First-principles data

Calculations on a (100)-oriented surface of HfFeGe (hafnium iron germanide) in P4/nmm, #129 (9.6 Å thin film) with SevenNet-l3i5 (machine-learned potential) yield a γ_surf of 1.94 J m⁻². Calculations on a (001)-oriented intermetallic SrMg2Rh surface in Cmcm, #63 (16.0 Å thin film) with GGA-PBEsol yield a D(E) averaged from about 0.2 eV below to about 0.2 eV above E_F of 0.492 states/eV per atom. Calculations on a (100)-oriented surface of TiW2NbO8 (titanium tungsten niobium oxide) in Cmmm, #65 (10.1 Å thin film) with GGA-PBEsol yield a D(E) averaged from about 0.2 eV below to about 0.2 eV above E_F of 0.337 states/eV per atom. Calculations on a silicon-on-germanium substitution (9-fold site) in LaRh6Ge4 (lanthanum rhodium germanide) in P-6m2, #187 (dopant: Si, 25%) with DFT-LDA yield a D(E) averaged from about 0.4 eV below to about 0.4 eV above E_F of 0.398 states/eV per atom. With TASK, we obtain for a (010)-oriented intermetallic La2NiAu2 surface in C2/m, #12 (8.0 Å thin film) a workfunction of 2.58 eV. Calculations on a bismuth-on-tellurium substitution (site 4 of 4) in Ge7S2SeTe4 in Cm, #8 (site fraction 1/12) with HSE (remark: doubtful: it includes the strain energy of another functional's geometry) yield an energy of substitution of 1.50 eV. With HISS+SOC, we obtain for a (010)-oriented Sn4OF6 surface in P2_12_12_1, #19 (10.7 Å thin film) an IP of 6.57 eV. Measurements on SiO2 (amorphous) find a mean surface energy of 0.27 J/m² (surface enthalpy). With GGA-PBEsol, we obtain for a (001)-oriented SiO2 surface in P2_1/c, #14 (4.1 Å thin film) a γ_surf of 0.53 J m⁻². With LDA+U, we obtain for Fe substituting for S (site 1 of 3) in ZrS3 in P21/m (8.33% Fe) a total magnetic moment per cell of 2 μB and a highest spin moment of any atom of 2.817 μB. Calculations on Ca2LaBiO6 (calcium lanthanum bismuth oxide) in R-3, #148 with MACE-MPA-0 (machine-learned potential) yield a formation energy per atom of -2.54 eV/atom. With HLE17, we obtain for an arsenic-on-tellurium substitution in Mg2SiTe4 in I-42m, #121 (site fraction 1/20) a total magnetic moment per cell of 1 μB and a highest spin moment of any atom of 0.439 μB. Calculations on Pd substituting for Pt (next to 5 Al and 7 Pt) in Pt5Al3 in Pbam (1 in 20) with GGA-PBEsol yield an energy of substitution of -0.01 eV. With r²SCAN, we obtain for a (11-20)-oriented InAl3N2As2 surface in P3m1, #156 (9.1 Å thin film) an IP of 4.94 eV. Calculations on a niobium-on-scandium substitution (next to 12 Al, 1 La and 3 Sc) in intermetallic LaSc3Al8 in P3m1, #156 (site fraction 1/9) with GGA-PBEsol yield an energy of substitution of 0.82 eV. With TPSS, we obtain for La3HfBi5 in P63/mcm a D(E) averaged from about 0.4 eV below to about 0.4 eV above E_F of 0.394 states/eV per atom. With r2SCAN+D4, we obtain for the (100) surface of In5AsSb4 in I-4 (20.3 Å film) a γ_surf of 0.72 J m⁻². With GGA-PBEsol, we obtain for a gold-on-silver substitution in AgAs2 (silver arsenide) in P2_1/c, #14 (site fraction 1/8) an energy of substitution of -0.02 eV. With HSE, we obtain for intermetallic La5Zn3 in P4/mmm, #123 a D(E) averaged from about 0.4 eV below to about 0.4 eV above E_F of 0.843 states/eV per atom. Calculations on a (001)-oriented intermetallic MnCu2Zn6 surface in C2/m, #12 (11.3 Å thin film) with HSE (remark: not the ground state; doubtful: it includes the strain energy of another functional's geometry) yield a γ_surf of 1.10 J m⁻². With HSE, we obtain for Ba3SrSn2Te6 (barium strontium tin telluride) in P1, #1 a computed band gap E_g of 2.16 eV. With GGA-PBEsol, we obtain for a copper-on-arsenic substitution in Ag3AsS4 in Pmn2_1, #31 (site fraction 1/4) a computed energy gap between occupied and unoccupied states of 0.000 eV. Calculations on intermetallic Ca2MgTl4Al2 in C2/m, #12 with GGA-PBEsol yield a D(E) averaged from about 0.4 eV below to about 0.4 eV above E_F of 0.427 states/eV per atom. Calculations on a (11-20)-oriented intermetallic PtNi3Cu2Al4 surface in P3m1, #156 (8.0 Å thin film) with PET-OMat-S (machine-learned potential) yield a γ_surf of 1.45 J m⁻². Calculations on the (10-10) surface of CaSnN2 in R-3m (9.5 Å film) with GGA-PBEsol yield a workfunction of 4.68 eV. Calculations on a (100)-oriented intermetallic Nb2W2Mo3 surface in C2/m, #12 (9.9 Å thin film) with r2SCAN+SOC yield a computed band gap E_g of 0.00 eV. Calculations on ZrFe4SiGe in Cmmm, #65 with HSE yield a magnetic moment per atom of 1.59 μ_B/atom. Calculations on intermetallic WRhNi6 in I4/mmm, #139 with r²SCAN yield a D(E) averaged from about 0.2 eV below to about 0.2 eV above E_F of 0.966 states/eV per atom, a degree of spin polarisation around E_F of -39.48 % and a highest spin moment of any atom of 0.646 μB. Calculations on intermetallic PtNi5 in P4/mmm, #123 with DFT-LDA (remark: doubtful: it includes the strain energy of another functional's geometry) yield a formation energy per atom of 0.04 eV/atom. With GGA-PBEsol, we obtain for a neutral arsenic-on-phosphorus antisite in InGa3PAs3 in R3m, #160 (32-atom host supercell, chemical potentials taken from the elemental phases) an E_form of 0.03 eV. Calculations on intermetallic Hf2NiAl3 in R-3m, #166 with PBEsol+DMFT yield a largest local d moment surviving at long times in the paramagnet of 0.081 μB and a largest equal-time local magnetic moment of any d shell of 1.020 μB. With BEEF-vdW, we obtain for SrCuGe3 (strontium copper germanide) in Fmm2, #42 a D(E) averaged from about 0.4 eV below to about 0.4 eV above E_F of 0.275 states/eV per atom. Calculations on a (110)-oriented intermetallic HfPt2Au surface in P4/mmm, #123 (7.3 Å thin film) with GGA-PBEsol yield a γ_surf of 1.53 J m⁻².